{"formula": "Li2PdAl", "sg": "F-43m", "xc": "PBE", "magnetization M [μB/atom]": 0.0}
{"formula": "AuGaTe2", "sg": "I-42m", "xc": "HSE06", "theoretical bandgap energy [eV]": 1.2}
{"formula": "KAgNb2O6", "sg": "R3m", "xc": "r2SCAN", "theoretical bandgap energy [eV]": 2.6}
{"formula": "K3PdO3", "sg": "P-1", "xc": "r2SCAN", "largest site-resolved magnetic moment [μB]": 0.36, "volume magnetization μ_0M [T]": 0.00, "min(E_non-FM) − E_FM [meV per magnetic atom]": -7}
{"formula": "ScCoGe", "sg": "Pnma", "xc": "r2SCAN", "largest site-resolved magnetic moment [μB]": 0.14, "unsigned degree of spin polarisation at E_F [%]": 26}
{"formula": "Ti4NH3", "sg": "R-3m", "xc": "PBEsol+DMFT at 600 K with a fixed double counting, paramagnetic", "paramagnetic DMFT band gap [eV]": 0.0, "DFT+DMFT mass enhancement factor": 1.2, "linear specific-heat coefficient γ (DMFT, per f.u.) [mJ/(mol K²)]": 17.5, "largest DMFT instantaneous local moment m_inst along the spin quantisation axis [μB]": 1.63, "largest persistent on-site moment along one axis in the paramagnetic DMFT solution [μB]": 0.2}
{"formula": "Cs3Au3As2", "sg": "Cmcm", "xc": "r2SCAN", "magnetization M [μB/atom]": 0.0}
{"formula": "RbTlSe", "sg": "Pnma", "xc": "r2SCAN+rVV10", "ρ [g/cm³]": 5.85, "E_hull (compound itself excluded from the hull) [meV/atom]": -42, "cohesive energy [eV/atom]": 2.85}